Simulation summary

| crystal | case | theory | remark | ⁶⁷Zn quadrupolar coupling constant C_Q [MHz] |
|---|---|---|---|---|
| amorphous In-Ga-Zn oxide (In:Ga:Zn = 1:3:6) | Zn atom (bonded to 3 O and 1 H; to 4 O without the defect; 1.69 Å from the defect) at interstitial H (charge -1; as H on metal; nearest metals Zn at 1.6 Å, Zn at 1.7 Å, Zn at 2.7 Å, Zn at 3.0 Å and Zn at 3.0 Å) | LAK on r2SCAN geometries | such values missed their lab check; a learned potential made the glass; usually not the lowest form at this charge; the sign means little, as η is near 1 | 22.9 |